methylated amorphous SiO2 with 2.8 Si-CH3/nm² and 1.4 OH/nm² (model of SiOCH), HfCl4 adsorbed on a full inhibitor layer of acetic acid (bound by AcOH + OH* → C2H3O2* + H2O; 0.7 per nm²), 1.45 nm² cell, gas at 10 Pa by transition-state theory on rev-vdW-DF2//r²SCAN+rVV10 (remark: not checked against measurements; one patch of a glass that a learned potential made; the slab may have a lower form; with estimated vibrations) -> log10(equilibrium coverage) of the molecularly adsorbed species at 250 °C, as a fraction of sites and with reactions neglected -4.6
bare Cu(111), tricarbonyl(trimethylenemethane)ruthenium adsorbed on a full inhibitor layer of benzotriazole (bound by benzotriazole → C6H4N3* + ½ H2; 4.7 per nm²), 1.48 nm² cell, gas at 10 Pa by transition-state theory on optB88-vdW//r²SCAN+rVV10 (remark: not checked against measurements; with estimated vibrations) -> log10(equilibrium coverage) of the molecularly adsorbed species at 250 °C, as a fraction of sites and with reactions neglected -9.1
clean molybdenum (110) surface, bis(ethylcyclopentadienyl)ruthenium adsorbed, 1.12 nm² cell, gas at 10 Pa by transition-state theory on r²SCAN+rVV10 (remark: the adsorbed molecule has a nearly broken bond) -> log10(equilibrium coverage) of the molecularly adsorbed species at 250 °C, as a fraction of sites and with reactions neglected 0.0
clean ruthenium (0001) surface, HfCl4 adsorbed on a full inhibitor layer of hexafluoroacetylacetone (enol) (bound by Hhfac → C5HO2F6* + ½ H2; 2.5 per nm²), 1.57 nm² cell, gas at 10 Pa by transition-state theory on rev-vdW-DF2//r²SCAN+rVV10 (remark: not checked against measurements; with estimated vibrations) -> log10(equilibrium coverage) of the molecularly adsorbed species at 250 °C, as a fraction of sites and with reactions neglected -10.5